Calculated properties

HgZn2MgSTe3 (Amm2) was studied in PBEsol+D3, where its E_mix (ref. MgZn3STe3 and MgHg3STe3, both Amm2) equals -12.79 meV/atom.